According to transition-state theory on rev-vdW-DF2//r2SCAN+rVV10 (no better than guessing on published processes), the initial uptake of (cyclopentadienyl)tris(dimethylamido)hafnium after the inhibitor 1,3-dimethylimidazol-2-ylidene (100 Pa; a layer with a one-molecule gap in each cell wherever it stays) on bare Cu(111) vs. a-HfO<sub>2</sub> (6.7 OH/nm²) (p<sub>precursor</sub> = 10 Pa) (remark: this method missed its lab check on sticking probabilities; first steps on ideal surfaces, not a film's selectivity; one patch of a glass that a learned potential made; this approach missed its lab check on selectivity; uptake on Cu(111) is rough) has a log10 of the Cu(111)/HfO<sub>2</sub> uptake rate ratio at 150 °C of -17.7, a log10 of the Cu(111)/HfO<sub>2</sub> uptake rate ratio at 250 °C of -15.6 and a log10 of the Cu(111)/HfO<sub>2</sub> uptake rate ratio at 350 °C of -13.8.
According to PBEsol with a finer k-mesh on r2SCAN+rVV10 geometries, the short-circuited TiN(111)/Pca2_1-Hf<sub>0.5</sub>Zr<sub>0.5</sub>O<sub>2</sub>(001)/TiN(111) heterostructure with each electrode terminated by its Ti plane (8 cation planes thick, ordered alloy, rock-salt TiN strained to fit the film, abrupt single-domain model, polarization counted from cubic fluorite, with 1 O added for each outermost cation at its top interface, at the top electrode) (remark: the same calculation in r2SCAN+rVV10 missed its lab check; a band edge is near the Fermi level in r2SCAN+rVV10, so carriers may spill into the film; includes any change in the interface's bonding) has a change in electron barrier height on polarisation reversal (pointing away from the electrode minus towards it) of 0.98 eV.
At the LDA on r2SCAN geometries level, slip by 1/2[1-10] on (111) in carbon (space group Fd-3m, cubic) (glide-set slip) (remark: not checked against measurements) shows an unstable SFE with out-of-plane relaxation only of 14741 mJ/m².
At the r2SCAN+rVV10 level, the etch step (*O)2Si(OH)2 + HCOOH(g) → (*O)Si(OCHO)(OH)2 + *OH (HCOOH breaking the Si-O back bond; once the site has reacted with 1 H2O) on OH-terminated amorphous SiO<sub>2</sub> (4.1 OH nm⁻²) (Si site, reactant r(Si-O) = 1.61, 1.63, 1.63, 1.63 Å, rupture of the 1.63 Å bond, A<sub>cell</sub> = 1.45 nm²) (remark: not checked against measurements; one patch of a glass that a learned potential made; one site of one small amorphous model; the surface is metastable, as it has a lower form) shows a reactant adsorption energy (negative if bound) of -0.89 eV, a product energy minus the sum of the isolated reactant energies of -0.03 eV and an energy of reaction from isolated reactants to product at the most favorable site sampled of -0.22 eV.
At the ωB97M-V//ωB97X-D3(BJ) level, the gas-phase dissociation Te(NHMe)2⁺ → Te(NHMe)⁺ + NHMe (remark: not checked against measurements; a ground state's spin is unsure; spin-contaminated) shows an E<sub>diss</sub> at 0 K of 2.35 eV.
According to r2SCAN+rVV10, a free-standing HfO<sub>2</sub> slab (parent phase: polar orthorhombic Pca21, orientation: (111), cation layers: 4) (polar axis [001], positive face: F⁻ added, negative face: O → F, 1 each per 45 Å²) (remark: not checked against measurements) has a percent change in the distance between cation planes 1 and 2 with respect to the bulk (counting from the positively polarized surface) of 0.1 %, a percent change in the distance between cation planes 2 and 3 with respect to the bulk (counting from the positively polarized surface) of 0.1 % and a percent change in the distance between cation planes 3 and 4 with respect to the bulk (counting from the positively polarized surface) of -0.4 %.
At the r2SCAN level, F trapped at a vacancy of Sc in scandium trialuminide (space group Pm-3m, cubic) (nearest neighbors of F: 3 Al) (remark: rough, from a coarse k-mesh) shows a trace of the relaxation volume tensor of 1.4 Å3.
According to one-shot HSE06 on r2SCAN+rVV10 orbitals and geometries, a freestanding AlN thin film with (11-20) orientation and 10 cation layers derived from the wurtzite structure (P63mc) (ε<sub>xx</sub> = ε<sub>yy</sub> = +2%, clean slab) (remark: not checked against measurements; the k-mesh can miss a band edge) has an average ionization potential of the two surfaces of 6.58 eV, an E<sub>vac</sub> − E<sub>CBM</sub> averaged over both faces of 2.31 eV and a calculated electronic band gap (counting any surface states) of 4.27 eV.
At the CCSD(T)//ωB97X-D3(BJ) level, the gas-phase ion-pair formation e⁻ + MoHCl3 → MoHCl2⁺ + Cl⁻ + e⁻ (remark: not checked against measurements) shows a 0 K thermochemical limit for the reaction of 9.08 eV.
According to detailed balance with unit sticking on r2SCAN+rVV10//rev-vdW-DF2, CH<sub>3</sub>OH on the (111) surface of molybdenum (remark: the same calculation in rev-vdW-DF2 missed its lab check on binding energies) has a log10 of the desorption rate constant in s⁻¹ at 200 °C of 5.5, a log10 of the desorption rate constant in s⁻¹ at 300 °C of 7.3 and a log10 of the desorption rate constant in s⁻¹ at 400 °C of 8.5.
At the PBE0-D3(BJ)//ωB97X-D3(BJ) level, the SnCl<sub>2</sub>⁻ + OH channel of dissociative attachment to SnCl<sub>2</sub>(OH) in the gas phase (remark: not checked against measurements) shows a 0 K thermochemical limit for the reaction of 0.21 eV.
At the PBEsol level, Fe at a substitutional site in fcc copper (remark: this method missed its lab check) shows a change in defect formation energy at -1.5% volumetric strain under hydrostatic deformation of 7 meV, a change in defect formation energy at +1.5% volumetric strain under hydrostatic deformation of -7 meV, a ΔE<sub>f</sub> at -2% biaxial strain in the (111) plane of 8 meV, a ΔE<sub>f</sub> at +2% biaxial strain in the (111) plane of -15 meV, a ΔE<sub>f</sub> at -1% strain under uniaxial stress along [100] of 0 meV and a ΔE<sub>f</sub> at +1% strain under uniaxial stress along [100] of -2 meV.